r²SCAN run on L12 La3In, (111) face, film 5.9 angstroms in thickness finished: surface energy = 0.77 J/m2
r²SCAN+SOC run on ordered TiSi0.5Ge0.5 [C2/m], (010) face, film 7.3 angstroms in thickness finished: density of states within about 0.2 eV of the Fermi level = 0.679 states/eV per atom
GGA-PBEsol run on AuIn4 [C2/m], (100) face, film 6.1 angstroms in thickness finished: work function = 4.02 eV
PBE+D3 run on ordered Sn0.5Si0.5O2 [P-42_1m], (100) face, film 9.1 angstroms in thickness finished: electron affinity = 5.70 eV
GGA-PBEsol run on Sc2InN3 [P-3m1], (10-10) face, film 11.1 angstroms in thickness finished: theoretical band gap = 0.32 eV
HSE03 run on OsRuP4 [P2_1/c] finished: theoretical band gap = 1.21 eV
PBEsol+D3 run on ordered SnS0.5Se1.5, isolated sheet (remark: doubtful) finished: electron affinity = 5.06 eV
GGA-PBE run on Ga4P3N [P-43m], V_N⁰ center, simulation box of 32 atoms finished: density of states within about 0.4 eV of the Fermi level = 0.122 states/eV per atom